Computed values

Hf2ZrSe5Te, sheet by PBEsol => a 3.740 Å, cell length b 19.47 Å, vertical distance between the top and bottom atoms 3.466 Å
Ir2Se3 in Pbcn by PBEsol => a 8.871 Å, cell length b 6.311 Å, unit cell dimension c 6.438 Å, theoretical density 11.45 g/cc, average nearest-neighbor distance 2.444 Å, minimum nearest-neighbour distance 2.432 Å
Cd4Zn2S3Se3 in P3m1 by r2SCAN => a 4.121 Å, unit cell dimension c 20.47 Å
Mg2OsH6 in Fm-3m, Sc substituting for Mg, 1 in 16 by r2SCAN => a 6.641 Å, average nearest-neighbor distance at the 12-coordinate dopant site 2.322 Å, relative change in mean atomic volume 0.390 %
antimony sulfide in C2/m by PBE+D3(BJ) => a 14.02 Å, cell length b 3.796 Å, unit cell dimension c 9.000 Å, theoretical density 4.735 g/cc, average nearest-neighbor distance 2.514 Å, angle between the a and c axes of the conventional cell 95.64 degrees [measured: Sb2S3 (orthorhombic, Pnma): density = 4.64 g/cm³]
In2AlAs3 in Cm, Pb substituting for Al, 1 in 5 by PBEsol => a 7.354 Å, cell length b 12.76 Å, unit cell dimension c 4.250 Å, average nearest-neighbor distance at the 4-coordinate dopant site 2.752 Å, relative change in mean atomic volume 3.208 %
white tin (tin), substitutional Pb impurity (Pb_Sn), doped with 3.12% lead by PBEsol => a 5.851 Å, unit cell dimension c 3.156 Å, average nearest-neighbor distance at the 6-coordinate dopant site 3.140 Å, relative change in mean atomic volume 0.552 %
Bi3SbSe6, 2D sheet by PBEsol => a 4.080 Å, cell length b 7.074 Å, vertical distance between the top and bottom atoms 6.963 Å